Relaxed structures from a DFT study of interstitial Mo in Ge4SeS3 (P-1)

They can include metastable forms and reference structures, such as a clean host or a free molecule. Learned potentials proposed many of the starting structures, and made any amorphous part.

A periodic cell (Ge32MoS24Se8, charge +1, net moment 3 μB), relaxed in HSE06:
65
Lattice="2.3529 -11.3034 -0.0003 -11.5463 -0.0593 -0.0006 -3.515 2.8268 -10.6645" pbc="T T T"
Mo -3.017 -5.651 -10.632
Ge -8.057 -1.721 -9.451
Ge -5.745 1.119 -9.498
Ge -12.508 -7.556 -9.358
Ge -6.828 -7.393 -9.442
Ge -10.309 -4.598 -9.421
Ge -11.448 0.994 -9.36
Ge -2.263 -1.77 -9.348
S -9.198 -7.864 -9.115
S -3.381 -7.652 -9.116
Ge -4.624 -4.439 -9.101
S -10.431 -2.199 -9.097
S -8.125 0.696 -9.101
S -12.729 -5.138 -9.014
S -6.909 -4.944 -9.035
S -4.677 -2.115 -8.986
S -13.834 0.561 -9.05
S -9.78 -5.053 -7.055
S -5.221 0.776 -7.086
Se -6.339 -7.76 -6.958
S -10.916 0.599 -7.002
Se -0.506 -7.829 -6.901
S -4.066 -4.933 -6.851
Se -1.746 -2.153 -6.889
Se -7.603 -2.076 -6.939
Ge -9.532 -7.465 -6.763
Ge -3.864 -7.339 -6.694
Ge -7.45 -4.603 -6.657
Ge -10.763 -1.806 -6.72
Ge -8.54 1.005 -6.716
Ge -2.83 0.954 -6.702
Ge -1.685 -4.645 -6.608
Ge -5.134 -1.584 -6.61
Ge -9.807 -9.687 -4.05
Ge -4.139 -9.5 -3.974
Ge -1.939 -6.843 -3.967
Ge -7.754 -6.718 -3.999
Ge -11.044 -4.019 -3.986
Ge -8.916 -1.053 -3.95
Se -10.922 -6.633 -3.886
Ge -5.271 -3.83 -3.909
Ge -3.029 -1.171 -3.907
S -7.471 -9.125 -3.783
Se -12.036 -0.985 -3.786
Se -5.253 -6.351 -3.723
S -8.712 -3.47 -3.695
Se -6.385 -0.713 -3.735
S -1.747 -9.209 -3.613
S -2.887 -3.548 -3.555
S -9.909 -9.801 -1.634
S -4.629 -9.146 -1.641
S -2.385 -6.419 -1.605
S -8.245 -6.215 -1.611
S -5.815 -3.497 -1.576
S -9.288 -0.578 -1.588
Ge -10.588 -6.498 -1.467
S 0.201 -4.147 -1.55
S -3.496 -0.657 -1.538
Ge -7.078 -9.488 -1.409
Ge -1.519 -9.609 -1.292
Ge -4.734 -6.783 -1.272
Ge -8.215 -3.812 -1.342
Ge -11.684 -0.81 -1.262
Ge -2.242 -4.07 -1.242
Ge -5.855 -1.096 -1.243

A periodic cell (Ge32MoS24Se8, charge +3, net moment 1 μB), relaxed in HSE06:
65
Lattice="2.3529 -11.3034 -0.0003 -11.5463 -0.0593 -0.0006 -3.515 2.8268 -10.6645" pbc="T T T"
Ge -4.916 -4.754 -10.299
Ge -13.702 -1.402 -10.264
Ge -6.803 -7.567 -9.375
Ge -10.251 -4.664 -9.364
Ge -1.032 -7.432 -9.349
S -6.919 -5.14 -9.264
Mo -2.873 -3.598 -9.292
Ge -8.133 -1.715 -9.317
Ge -11.341 0.99 -9.319
Ge -5.771 1.151 -9.263
S -4.846 -2.045 -9.155
S -13.754 0.642 -9.22
S -9.156 -7.931 -9.073
S -3.433 -7.744 -9.093
S -10.457 -2.249 -9.087
S -12.558 -5.137 -8.953
S -8.15 0.707 -8.98
S -3.937 -4.756 -7.273
Se -1.926 -2.19 -7.22
S -9.6 -5.1 -7.039
S -10.976 0.565 -6.965
S -5.199 0.756 -6.984
Se -0.503 -7.835 -6.867
Se -6.305 -7.742 -6.881
Se -7.645 -2.135 -6.895
Ge -3.779 -7.169 -6.786
Ge -7.234 -4.663 -6.797
Ge -10.951 -1.877 -6.76
Ge -5.142 -1.649 -6.783
Ge -2.779 0.912 -6.752
Ge -9.526 -7.489 -6.726
Ge -8.595 0.995 -6.616
Ge -2.051 -4.297 -5.903
Ge -9.808 -9.657 -4.067
Ge -7.58 -6.866 -4.072
Ge -4.136 -9.486 -3.957
Ge -5.452 -3.844 -3.97
Ge -3.134 -1.035 -3.957
Ge -8.894 -1.121 -3.93
Ge -1.803 -6.781 -3.813
S -7.47 -9.244 -3.674
Se -5.12 -6.354 -3.684
Ge -11.071 -3.976 -3.75
S -3.101 -3.419 -3.724
Se -12.126 -0.873 -3.689
Se -6.365 -0.721 -3.744
S -1.716 -9.15 -3.545
S -8.732 -3.568 -3.524
Se -10.876 -6.475 -3.371
S 1.267 -9.269 -1.585
S -4.609 -9.204 -1.605
S -7.96 -6.448 -1.573
S -9.225 -0.713 -1.576
S -5.893 -3.499 -1.535
S -3.537 -0.608 -1.51
S -2.371 -6.347 -1.41
S -0.026 -3.44 -1.367
Ge -6.96 -9.616 -1.281
Ge -1.081 -9.603 -1.343
Ge -8.136 -4.08 -1.321
Ge -4.795 -6.825 -1.157
Ge -11.594 -1.005 -1.158
Ge -5.987 -1.018 -1.235
Ge -10.16 -7.044 -1.048
Ge -2.329 -3.984 -0.445

A periodic cell (Ge32MoS24Se8, charge +4, net moment 2 μB), relaxed in DD-RSH-CAM:
65
Lattice="2.3529 -11.3034 -0.0003 -11.5463 -0.0593 -0.0006 -3.515 2.8268 -10.6645" pbc="T T T"
Ge -4.958 -4.813 -10.353
Ge -13.656 -1.347 -10.313
Ge -6.816 -7.58 -9.37
Ge -10.236 -4.654 -9.359
Ge -1.043 -7.441 -9.34
S -6.934 -5.156 -9.26
Mo -2.881 -3.597 -9.252
Ge -8.122 -1.706 -9.323
Ge -11.332 0.999 -9.307
Ge -5.775 1.139 -9.266
S -4.797 -2.085 -9.151
S -13.744 0.661 -9.217
S -9.169 -7.926 -9.066
S -3.444 -7.757 -9.086
S -10.444 -2.238 -9.086
S -8.147 0.705 -8.974
S -12.548 -5.136 -8.886
S -3.942 -4.756 -7.247
Se -1.922 -2.186 -7.199
S -9.593 -5.094 -7.031
S -5.186 0.738 -6.985
Se -0.51 -7.829 -6.852
Se -6.311 -7.749 -6.869
Se -7.627 -2.142 -6.897
S -10.971 0.566 -6.947
Ge -3.784 -7.184 -6.769
Ge -7.22 -4.669 -6.781
Ge -9.529 -7.484 -6.716
Ge -10.934 -1.873 -6.748
Ge -5.133 -1.654 -6.736
Ge -2.771 0.909 -6.737
Ge -8.587 0.988 -6.597
Ge -2.052 -4.296 -5.866
Ge -9.791 -9.656 -4.108
Ge -7.581 -6.875 -4.107
Ge -4.148 -9.49 -3.971
Ge -5.457 -3.837 -3.965
Ge -3.144 -1.032 -3.951
Ge -8.891 -1.111 -3.945
Ge -1.828 -6.782 -3.845
Ge -11.075 -3.946 -3.781
S -7.462 -9.247 -3.682
Se -5.127 -6.35 -3.68
S -3.103 -3.417 -3.693
Se -12.13 -0.872 -3.693
Se -6.361 -0.724 -3.748
S -1.722 -9.153 -3.558
S -8.725 -3.567 -3.537
Se -10.893 -6.458 -3.408
S 1.262 -9.256 -1.583
S -4.607 -9.211 -1.611
S -7.982 -6.444 -1.567
S -9.218 -0.713 -1.583
S -5.898 -3.494 -1.517
S -3.539 -0.602 -1.49
Ge -1.07 -9.612 -1.378
S -2.386 -6.349 -1.425
Ge -8.125 -4.086 -1.352
S -0.032 -3.432 -1.381
Ge -6.959 -9.618 -1.279
Ge -4.804 -6.835 -1.157
Ge -11.588 -0.996 -1.165
Ge -6.009 -0.998 -1.223
Ge -10.188 -7.027 -1.105
Ge -2.325 -3.995 -0.458

A periodic cell (Ge32MoS24Se8, charge +3, net moment 3 μB), relaxed in DD-RSH-CAM:
65
Lattice="2.3529 -11.3034 -0.0003 -11.5463 -0.0593 -0.0006 -3.515 2.8268 -10.6645" pbc="T T T"
Ge -4.961 -4.856 -10.311
Ge -13.671 -1.354 -10.202
Ge -6.834 -7.583 -9.377
Ge -1.048 -7.454 -9.365
Ge -10.259 -4.639 -9.387
S -6.981 -5.17 -9.275
Ge -8.117 -1.714 -9.342
Ge -11.366 1.008 -9.301
Ge -5.769 1.137 -9.268
S -13.779 0.725 -9.17
S -9.18 -7.92 -9.055
S -3.448 -7.758 -9.074
S -10.454 -2.224 -9.094
S -4.785 -2.06 -9.118
Mo -2.946 -3.664 -9.021
S -8.145 0.698 -8.991
S -12.548 -5.167 -8.906
S -9.619 -5.082 -7.054
S -3.949 -4.801 -7.078
Se -1.884 -2.189 -7.08
S -5.202 0.757 -6.974
Se -6.312 -7.756 -6.881
Se -0.516 -7.819 -6.862
Se -7.637 -2.142 -6.902
S -10.968 0.561 -6.946
Ge -7.256 -4.678 -6.792
Ge -9.537 -7.468 -6.701
Ge -3.785 -7.243 -6.731
Ge -10.894 -1.878 -6.735
Ge -5.152 -1.631 -6.724
Ge -2.776 0.937 -6.721
Ge -8.591 0.988 -6.612
Ge -2.018 -4.306 -5.754
Ge -9.823 -9.649 -4.078
Ge -7.593 -6.832 -4.053
Ge -4.156 -9.492 -3.979
Ge -5.428 -3.837 -3.973
Ge -8.888 -1.12 -3.958
Ge -3.125 -1.045 -3.96
Ge -1.814 -6.794 -3.906
Ge -11.046 -3.958 -3.847
Se -6.361 -0.722 -3.751
S -7.489 -9.219 -3.673
Se -5.111 -6.354 -3.706
Se -12.12 -0.872 -3.713
S -1.73 -9.166 -3.59
Se -10.878 -6.466 -3.647
S -8.705 -3.56 -3.581
S -3.075 -3.428 -3.64
S -4.612 -9.204 -1.621
S 1.235 -9.244 -1.621
S -7.989 -6.402 -1.596
S -5.849 -3.487 -1.555
S -9.227 -0.704 -1.594
S -3.528 -0.616 -1.508
Ge -1.082 -9.618 -1.398
S -2.31 -6.376 -1.43
S 0.029 -3.476 -1.395
Ge -6.974 -9.602 -1.289
Ge -8.121 -4.024 -1.344
Ge -10.282 -6.933 -1.223
Ge -4.767 -6.82 -1.187
Ge -11.59 -1.025 -1.186
Ge -5.975 -1.027 -1.231
Ge -2.254 -4.021 -0.496

A periodic cell (Ge32MoS24Se8, charge +2), relaxed in DD-RSH-CAM with forces of up to 0.19 eV/Å left:
65
Lattice="2.3529 -11.3034 -0.0003 -11.5463 -0.0593 -0.0006 -3.515 2.8268 -10.6645" pbc="T T T"
Ge -13.743 -1.846 -9.807
Ge -5.996 1.251 -9.633
Ge -6.896 -7.383 -9.441
Ge -4.538 -4.801 -9.418
Ge -10.199 -4.697 -9.366
Ge -8.069 -1.702 -9.433
Ge -11.307 1.064 -9.421
Ge -1.221 -7.395 -9.345
S -12.656 -5.127 -9.16
S -4.555 -2.314 -9.195
S -13.748 0.582 -9.21
S -9.235 -7.857 -9.066
S -3.557 -7.742 -9.052
S -6.937 -4.986 -9.061
S -10.369 -2.246 -9.109
S -8.219 0.72 -9.069
S -5.241 0.679 -7.416
Se -1.767 -2.127 -7.101
Se -0.615 -7.794 -6.979
S -9.758 -5.061 -7.003
S -4.011 -4.947 -7.039
Se -7.586 -2.095 -6.982
S -10.983 0.596 -7.037
Se -6.417 -7.757 -6.912
Ge -2.908 0.988 -6.856
Ge -1.626 -4.625 -6.754
Ge -5.106 -1.647 -6.796
Ge -9.597 -7.464 -6.696
Ge -7.385 -4.653 -6.688
Ge -10.825 -1.805 -6.727
Ge -3.93 -7.329 -6.597
Ge -8.639 1.017 -6.635
Ge -3.027 -1.137 -4.328
Ge -7.681 -6.786 -3.986
Ge -9.954 -9.67 -3.871
Ge -4.267 -9.414 -3.92
Ge -1.923 -6.629 -3.91
Ge -5.174 -3.731 -3.857
Ge -9.056 -1.131 -3.893
Ge -11.095 -3.972 -3.842
S -1.886 -9.029 -3.66
Se -10.913 -6.524 -3.748
Se -5.139 -6.306 -3.734
S -8.706 -3.515 -3.655
Se -6.535 -0.65 -3.738
S -7.569 -9.211 -3.646
Se -12.242 -0.915 -3.455
S -2.854 -3.28 -3.36
S -3.616 -0.558 -1.898
S -4.709 -9.101 -1.557
S -8.048 -6.364 -1.624
S -5.802 -3.462 -1.567
S 1.127 -9.211 -1.547
S -2.335 -6.411 -1.445
S 0.159 -3.732 -1.447
S -9.287 -0.596 -1.425
Ge -7.089 -9.463 -1.289
Ge -1.288 -9.511 -1.336
Ge -10.417 -6.858 -1.288
Ge -8.169 -3.933 -1.346
Mo -1.766 -2.062 -1.312
Ge -5.907 -1.05 -1.288
Ge -4.765 -6.702 -1.238
Ge -2.08 -4.346 -0.485
Ge -11.28 -1.086 -0.36

A periodic cell (Ge32MoS24Se8, charge +1, net moment 1 μB), relaxed in DD-RSH-CAM with forces of up to 0.11 eV/Å left:
65
Lattice="2.3529 -11.3034 -0.0003 -11.5463 -0.0593 -0.0006 -3.515 2.8268 -10.6645" pbc="T T T"
Mo -3.171 -5.656 -10.627
Ge -10.378 -4.606 -9.464
Ge -8.073 -1.735 -9.454
Ge -5.763 1.13 -9.488
Ge -6.837 -7.361 -9.444
Ge -2.305 -1.781 -9.363
Ge -11.449 1.003 -9.361
Ge -0.993 -7.521 -9.31
S -9.214 -7.855 -9.101
S -3.416 -7.641 -9.108
S -12.835 -5.17 -9.085
Ge -4.677 -4.446 -9.083
S -10.459 -2.198 -9.111
S -13.84 0.557 -9.07
S -8.136 0.691 -9.107
S -6.983 -4.918 -8.997
S -4.727 -2.1 -8.992
S -9.852 -5.045 -7.062
S -5.217 0.775 -7.088
Se -6.363 -7.754 -6.958
S -10.928 0.592 -6.998
Se -0.511 -7.848 -6.874
Se -1.774 -2.175 -6.896
Se -7.639 -2.066 -6.927
S -4.11 -4.921 -6.829
Ge -9.543 -7.441 -6.748
Ge -3.893 -7.329 -6.68
Ge -1.717 -4.674 -6.658
Ge -10.78 -1.824 -6.727
Ge -2.817 0.924 -6.722
Ge -8.552 1.002 -6.719
Ge -7.523 -4.598 -6.631
Ge -5.155 -1.591 -6.623
Ge -9.736 -9.696 -3.995
Ge -4.118 -9.508 -3.967
Ge -1.907 -6.803 -4.014
Ge -7.723 -6.727 -3.982
Ge -11.049 -4.006 -3.97
Ge -3.023 -1.175 -3.977
Se -10.903 -6.606 -3.874
Ge -5.282 -3.843 -3.883
Ge -8.927 -1.058 -3.94
S -7.386 -9.144 -3.79
Se -12.028 -0.98 -3.776
Se -6.384 -0.726 -3.756
S -1.679 -9.216 -3.737
Se -5.229 -6.37 -3.67
S -8.714 -3.472 -3.672
S -2.894 -3.531 -3.555
S -9.71 -9.727 -1.551
S -4.4 -9.213 -1.615
S -2.324 -6.399 -1.63
S -8.251 -6.244 -1.585
S -5.821 -3.484 -1.552
S -9.264 -0.576 -1.566
S -3.531 -0.617 -1.59
Ge -1.238 -9.596 -1.515
S 0.199 -4.115 -1.532
Ge -7.061 -9.468 -1.397
Ge 0.934 -6.453 -1.425
Ge -8.225 -3.835 -1.312
Ge -4.639 -6.861 -1.225
Ge -2.234 -4.054 -1.232
Ge -5.916 -1.073 -1.249
Ge -11.662 -0.788 -1.227

A periodic cell (Ge32MoS24Se8), relaxed in DD-RSH-CAM with forces of up to 0.13 eV/Å left:
65
Lattice="2.3529 -11.3034 -0.0003 -11.5463 -0.0593 -0.0006 -3.515 2.8268 -10.6645" pbc="T T T"
Mo -3.119 -5.694 -10.629
Ge -6.836 -7.36 -9.454
Ge -5.735 1.131 -9.472
Ge -1.048 -7.472 -9.35
Ge -10.36 -4.644 -9.429
Ge -2.292 -1.786 -9.373
Ge -8.065 -1.743 -9.449
Ge -11.456 1.008 -9.376
Ge -4.65 -4.463 -9.169
S -9.21 -7.857 -9.09
S -3.399 -7.67 -9.073
S -12.791 -5.17 -9.053
S -10.447 -2.216 -9.107
S -13.839 0.553 -9.069
S -8.12 0.686 -9.111
S -6.971 -4.918 -9.02
S -4.717 -2.11 -9.007
S -5.204 0.756 -7.076
Se -6.374 -7.75 -6.961
S -9.822 -5.066 -7.032
S -10.918 0.586 -7.013
Se -0.498 -7.86 -6.867
S -4.092 -4.928 -6.855
Se -1.773 -2.17 -6.893
Se -7.625 -2.077 -6.924
Ge -9.546 -7.473 -6.72
Ge -3.9 -7.323 -6.666
Ge -10.782 -1.828 -6.728
Ge -2.804 0.931 -6.709
Ge -8.549 1.005 -6.727
Ge -1.714 -4.675 -6.649
Ge -7.488 -4.616 -6.648
Ge -5.136 -1.612 -6.639
Ge -9.745 -9.683 -3.984
Ge -1.915 -6.796 -4.041
Ge -7.747 -6.715 -3.978
Ge -3.031 -1.136 -3.961
Ge -4.131 -9.493 -3.95
Se -10.917 -6.604 -3.868
Ge -11.065 -4.017 -3.938
Ge -5.288 -3.827 -3.895
Ge -8.923 -1.061 -3.927
S -7.395 -9.133 -3.782
Se -12.025 -0.968 -3.778
Se -6.378 -0.717 -3.758
S -1.705 -9.194 -3.701
Se -5.247 -6.356 -3.703
S -8.724 -3.475 -3.663
S -2.9 -3.5 -3.578
S -2.406 -6.345 -1.669
S -9.686 -9.755 -1.551
S -4.442 -9.18 -1.618
S -8.263 -6.258 -1.609
S -5.813 -3.481 -1.558
S -9.245 -0.575 -1.562
S -3.52 -0.588 -1.594
Ge -1.178 -9.511 -1.475
S 0.168 -4.155 -1.515
Ge -7.084 -9.463 -1.38
Ge 0.848 -6.55 -1.397
Ge -4.695 -6.824 -1.253
Ge -2.27 -4.021 -1.254
Ge -8.224 -3.875 -1.312
Ge -5.888 -1.062 -1.255
Ge -11.644 -0.802 -1.222

A periodic cell (Ge32MoS24Se8, charge -1, net moment 1 μB), relaxed in DD-RSH-CAM:
65
Lattice="2.3529 -11.3034 -0.0003 -11.5463 -0.0593 -0.0006 -3.515 2.8268 -10.6645" pbc="T T T"
Ge -8.393 -1.81 -10.376
Ge -5.792 1.584 -10.413
Ge -1.066 -7.351 -9.389
Ge -4.604 -4.528 -9.431
Ge -2.319 -1.668 -9.386
Ge -6.635 -7.795 -9.306
Ge -10.266 -4.646 -9.336
Mo -6.499 -0.538 -9.314
S -3.462 -7.682 -9.19
S -6.913 -4.976 -9.157
Ge -11.342 0.858 -9.219
S -9.074 -8.025 -9.061
S -12.656 -5.02 -9.074
S -10.393 -2.246 -9.118
S -13.903 0.643 -9.069
S -4.653 -2.118 -8.878
S -8.47 0.985 -8.921
Se -7.521 -1.895 -7.202
S -5.342 0.556 -7.216
S -9.704 -5.033 -7.011
S -3.962 -5.009 -7.045
Se -0.583 -7.761 -6.911
Ge -7.334 -4.486 -6.887
Se -1.72 -2.123 -6.894
Se -6.39 -7.627 -6.783
S -11.063 0.598 -6.833
Ge -3.002 0.971 -6.792
Ge -9.555 -7.454 -6.728
Ge -3.851 -7.401 -6.738
Ge -1.618 -4.645 -6.727
Ge -10.74 -1.781 -6.674
Ge -8.634 1.058 -6.595
Ge -5.153 -1.671 -6.412
Ge -4.074 -9.573 -4.003
Ge -8.798 -1.166 -3.954
Ge -9.795 -9.58 -3.904
Ge -7.608 -6.848 -3.865
Ge -1.935 -6.706 -3.89
Ge -11.136 -3.88 -3.888
Ge -5.334 -3.88 -3.756
Ge -3.035 -1.117 -3.823
Se -6.226 -0.845 -3.835
S -1.697 -9.091 -3.657
Se -10.978 -6.395 -3.656
S -8.762 -3.58 -3.634
S -7.422 -9.242 -3.545
Se -5.131 -6.383 -3.518
Se -12.076 -0.797 -3.542
S -2.98 -3.473 -3.25
S -4.355 -9.578 -1.635
S 1.203 -9.139 -1.562
S -8.828 -0.874 -1.585
S -8.066 -6.388 -1.53
S -6.012 -3.409 -1.473
S -3.63 -0.45 -1.541
S -2.329 -6.308 -1.439
S -0.041 -3.477 -1.447
Ge -1.214 -9.346 -1.284
Ge -8.346 -3.975 -1.252
Ge -6.324 -0.725 -1.264
Ge -6.718 -9.783 -1.223
Ge -10.408 -6.812 -1.164
Ge -4.69 -6.883 -0.978
Ge -2.28 -4.011 -1.016
Ge -11.535 -1.098 -1.013

A periodic cell (Ge32MoS24Se8, charge -2), relaxed in DD-RSH-CAM with forces of up to 0.23 eV/Å left:
65
Lattice="2.3529 -11.3034 -0.0003 -11.5463 -0.0593 -0.0006 -3.515 2.8268 -10.6645" pbc="T T T"
Ge -8.382 -1.783 -10.409
Ge -5.725 1.53 -10.435
Ge -1.09 -7.349 -9.371
Ge -4.618 -4.521 -9.417
Ge -2.342 -1.67 -9.401
Ge -6.597 -7.876 -9.322
Ge -10.289 -4.616 -9.341
Mo -6.542 -0.541 -9.338
S -3.468 -7.699 -9.172
S -6.919 -4.969 -9.153
Ge -11.342 0.834 -9.209
S -9.055 -8.051 -9.068
S -12.67 -5.015 -9.062
S -10.42 -2.236 -9.104
S -13.908 0.642 -9.061
S -4.674 -2.119 -8.893
S -8.497 0.971 -8.922
Se -7.512 -1.907 -7.171
S -5.331 0.543 -7.214
S -9.708 -5.041 -7.029
S -3.97 -5.014 -7.028
Se -0.574 -7.757 -6.898
Ge -7.339 -4.479 -6.885
Se -1.745 -2.122 -6.892
Se -6.385 -7.649 -6.784
S -11.07 0.581 -6.824
Ge -3.004 0.968 -6.786
Ge -9.543 -7.458 -6.743
Ge -3.849 -7.408 -6.742
Ge -1.631 -4.639 -6.713
Ge -10.759 -1.809 -6.691
Ge -8.64 1.039 -6.591
Ge -5.121 -1.691 -6.427
Ge -4.069 -9.578 -4.012
Ge -8.75 -1.169 -3.974
Ge -9.804 -9.57 -3.901
Ge -7.6 -6.86 -3.854
Ge -1.944 -6.681 -3.875
Ge -11.14 -3.849 -3.879
Ge -5.33 -3.88 -3.757
Ge -3.055 -1.096 -3.828
Se -6.183 -0.844 -3.845
S -1.703 -9.068 -3.653
Se -10.983 -6.372 -3.657
S -8.762 -3.587 -3.653
S -7.43 -9.256 -3.54
Se -5.131 -6.387 -3.502
Se -12.089 -0.775 -3.539
S -2.993 -3.451 -3.227
S -4.364 -9.587 -1.645
S 1.202 -9.125 -1.559
S -8.734 -0.9 -1.604
S -3.598 -0.434 -1.565
S -8.077 -6.382 -1.526
S -6.036 -3.408 -1.485
S -0.041 -3.425 -1.463
S -2.313 -6.289 -1.441
Ge -1.221 -9.352 -1.281
Ge -8.367 -3.962 -1.262
Ge -6.299 -0.709 -1.266
Ge -6.728 -9.837 -1.22
Ge -10.422 -6.799 -1.171
Ge -4.678 -6.885 -0.953
Ge -2.289 -3.981 -0.959
Ge -11.52 -1.037 -1.024

A periodic cell (Ge32MoS24Se8, charge -3, net moment 1 μB), relaxed in DD-RSH-CAM:
65
Lattice="2.3529 -11.3034 -0.0003 -11.5463 -0.0593 -0.0006 -3.515 2.8268 -10.6645" pbc="T T T"
Mo -12.252 -3.128 -10.505
Ge -10.405 -4.925 -9.674
Ge -12.152 -6.908 -9.595
Ge -6.84 -7.499 -9.393
Ge -8.353 -1.779 -9.43
Ge -11.399 0.795 -9.363
Ge -5.827 1.161 -9.399
Ge -4.358 -4.776 -9.289
Ge -2.339 -1.736 -9.172
S -9.203 -7.947 -9.114
S -3.577 -7.838 -9.103
S -1.721 -4.748 -9.08
S -10.759 -1.86 -9.056
S -13.849 0.552 -9.072
S -6.889 -5.106 -9.021
S -4.617 -2.267 -9.03
S -8.206 0.627 -9.047
S -9.903 -4.98 -7.288
Se -0.564 -7.712 -7.076
S -5.214 0.644 -7.057
Se -6.416 -7.841 -6.882
S -4.122 -5.06 -6.913
Se -7.637 -2.185 -6.949
S -11.008 0.627 -6.91
Ge -3.896 -7.493 -6.751
Ge -9.623 -7.366 -6.835
Ge -7.546 -4.722 -6.768
Ge -1.729 -4.647 -6.694
Se -1.907 -2.086 -6.734
Ge -5.121 -1.755 -6.68
Ge -8.632 0.947 -6.651
Ge -2.853 1.08 -6.727
Ge -10.913 -1.779 -6.643
Ge -9.931 -9.472 -4.055
Ge -7.328 -6.76 -3.96
Ge -4.178 -9.462 -3.923
Ge -1.713 -6.719 -3.925
Se -10.616 -6.384 -3.902
Ge -5.179 -4.01 -3.911
Ge -11.035 -3.838 -3.92
Ge -3.127 -1.159 -3.854
Ge -8.889 -1.112 -3.937
S -7.505 -9.229 -3.818
Se -4.793 -6.472 -3.794
Se -6.373 -0.74 -3.763
S -1.777 -9.142 -3.721
Se -12.172 -0.691 -3.712
S -8.709 -3.499 -3.56
S -2.856 -3.539 -3.508
S 1.043 -9.067 -1.685
S -4.629 -9.313 -1.567
S -7.207 -6.701 -1.564
S -5.852 -3.546 -1.56
S -9.285 -0.681 -1.614
Ge -7.029 -9.494 -1.457
Ge -10.542 -6.704 -1.454
S -1.447 -6.417 -1.516
S 0.036 -3.342 -1.541
S -3.549 -0.662 -1.535
Ge -1.321 -9.519 -1.337
Ge -5.94 -1.163 -1.254
Ge -8.273 -3.765 -1.192
Ge -11.624 -0.979 -1.202
Ge -2.199 -4.098 -1.147
Ge -4.951 -6.977 -0.686

A periodic cell (Ge32MoS24Se8, charge -4), relaxed in DD-RSH-CAM with forces of up to 0.12 eV/Å left:
65
Lattice="2.3529 -11.3034 -0.0003 -11.5463 -0.0593 -0.0006 -3.515 2.8268 -10.6645" pbc="T T T"
Ge -10.186 -4.798 -9.571
Ge -1.295 -7.642 -9.408
Ge -6.792 -7.467 -9.381
Ge -13.689 -2.04 -9.367
Ge -8.126 -1.704 -9.419
Ge -11.432 0.929 -9.351
Ge -5.106 1.529 -9.44
Ge -4.259 -4.68 -9.295
S -9.196 -7.963 -9.114
S -6.864 -5.098 -9.073
S -10.487 -2.28 -9.127
S -4.577 -2.204 -9.131
S -8.168 0.619 -9.135
S -3.778 -7.565 -9.042
S -1.769 -4.436 -8.98
S -13.759 0.614 -9.005
S -9.785 -5.079 -7.224
S -5.04 0.738 -7.082
S -10.924 0.539 -7.009
Se -6.483 -7.861 -6.882
Se -0.664 -7.672 -6.945
Se -7.522 -2.183 -6.945
Ge -9.687 -7.437 -6.797
S -4.174 -4.909 -6.835
Ge -7.397 -4.762 -6.8
Se -1.844 -2.01 -6.814
Ge -10.829 -1.855 -6.767
Ge -4.968 -1.69 -6.833
Ge -8.536 0.889 -6.833
Ge -2.709 1.083 -6.704
Ge -4.009 -7.319 -6.611
Ge -1.754 -4.601 -6.621
Ge -9.915 -9.533 -4.102
Ge -10.897 -4.016 -3.982
Ge -5.278 -3.953 -3.988
Ge -8.756 -1.322 -4.032
Ge -3.131 -1.101 -3.965
Ge -4.23 -9.433 -3.883
Ge -7.565 -6.825 -3.903
S -7.544 -9.266 -3.795
Ge -1.841 -6.634 -3.832
Se -5.049 -6.448 -3.8
Se -12.146 -0.773 -3.805
Se -10.741 -6.503 -3.676
Se -6.332 -0.713 -3.71
S -1.87 -9.071 -3.596
S -8.566 -3.673 -3.574
S -2.934 -3.477 -3.637
S 1.083 -9.23 -1.686
S 0.051 -3.507 -1.667
S -9.222 -0.808 -1.667
S -2.151 -6.264 -1.566
S -5.707 -3.591 -1.561
S -3.513 -0.667 -1.593
Ge -7.133 -9.774 -1.461
S -4.83 -9.221 -1.514
S -7.598 -6.664 -1.454
Ge -11.594 -1.214 -1.359
Ge -1.279 -9.558 -1.252
Ge -2.338 -3.962 -1.262
Ge -5.846 -1.192 -1.182
Ge 0.903 -6.953 -1.061
Ge -8.017 -4.243 -1.093
Ge -4.974 -6.867 -0.777
Mo -8.704 -8.466 -0.101

A periodic cell (Ge32MoS24Se8, charge +6), relaxed in DD-RSH-CAM:
65
Lattice="2.3529 -11.3034 -0.0003 -11.5463 -0.0593 -0.0006 -3.515 2.8268 -10.6645" pbc="T T T"
Ge -1.414 -7.622 -10.332
Ge -10.144 -4.114 -10.319
Ge -6.873 -7.37 -9.417
Ge -7.846 -1.755 -9.361
Ge -11.464 0.923 -9.389
Ge -4.579 -4.56 -9.272
Ge -2.331 -1.712 -9.335
Ge -5.575 0.892 -9.287
S -3.374 -7.984 -9.203
Mo -10.858 -6.406 -9.211
S -12.83 -5.034 -9.161
S -10.268 -2.115 -9.234
S -6.952 -5.007 -9.069
S -13.828 0.622 -9.096
S -4.675 -2.153 -8.999
S -7.95 0.612 -9.048
S -9.211 -7.959 -8.864
S -9.952 -5.188 -7.299
Se -0.571 -7.59 -7.201
S -10.85 0.504 -7.084
Se -6.25 -7.847 -7.018
S -4.053 -5.008 -6.978
Se -7.539 -2.206 -6.857
Se -1.76 -2.041 -6.916
S -5.078 0.67 -6.924
Ge -3.714 -7.395 -6.763
Ge -10.75 -1.912 -6.783
Ge -7.559 -4.763 -6.748
Ge -1.702 -4.565 -6.716
Ge -8.5 0.929 -6.737
Ge -2.704 1.114 -6.739
Ge -4.983 -1.757 -6.604
Ge -10.063 -7.121 -5.908
Ge -4.016 -9.608 -4.052
Ge -8.692 -1.237 -4.143
Ge -5.316 -3.827 -3.986
Ge -3.105 -1.054 -3.996
Ge -1.975 -6.752 -3.882
Ge -11.075 -3.828 -3.904
Ge -9.82 -9.502 -3.757
Ge -7.681 -6.82 -3.751
Se -5.186 -6.434 -3.693
S -2.942 -3.459 -3.687
Se -6.238 -0.806 -3.689
Se -12.082 -0.698 -3.697
Se -11.016 -6.353 -3.574
S -8.673 -3.611 -3.599
S -1.71 -9.126 -3.485
S -7.497 -9.171 -3.235
S -5.721 -3.575 -1.593
S -9.134 -0.759 -1.582
S -3.409 -0.733 -1.601
S -4.521 -9.24 -1.545
S -2.422 -6.266 -1.496
S -0.049 -3.395 -1.496
S 1.04 -9.179 -1.398
Ge -4.635 -6.884 -1.362
S -8.102 -6.265 -1.37
Ge -11.437 -1.16 -1.374
Ge -2.566 -3.751 -1.298
Ge -1.351 -9.711 -1.151
Ge -8.111 -3.757 -1.24
Ge -5.738 -1.194 -1.175
Ge -6.74 -9.784 -1.103
Ge 1.184 -6.782 -0.504
